Calculated properties

Crystal  Symmetry  Case  Functional  Calculated smallest direct gap [eV]
Ga2AlP2As  P3m1  fixed In2AlP2As cell  HSE03  0.782